First-principles data

We ran rVV10 on ordered Ge<sub>0.5</sub>Sn<sub>0.5</sub>S in Amm2, #38 and found that its lowest zone-center optical phonon frequency (negative if imaginary) is -137.1 cm-1.
When ScHfZnGa in P4mm, #99 is calculated with DFT (PBEsol), the elastic stiffness constant C<sub>13</sub> is 94.45 GPa, the elastic stiffness constant C<sub>33</sub> is 121.4 GPa, the elastic stiffness constant C<sub>44</sub> is 84.92 GPa, the ħω_p (directional average) is 2.181 eV, the intraband plasma frequency ω<sub>p</sub> (E ∥ c) is 1.975 eV and the product of resistivity and electron mean free path, averaged over directions is 42.17 10⁻¹⁶ Ω m².
When YScZr in I4mm, #107 is calculated with DFT (PBEsol), the θ<sub>D</sub> from the mean sound velocity is 269.8 K.
We ran SevenNet-0 (machine-learned potential) on Hg<sub>2</sub>SnPbAs<sub>4</sub> in I-42m, #121 (on the lattice of Hg2SnGeAs4) and found that its lowest zone-center optical phonon frequency (negative if imaginary) is 14.79 cm-1.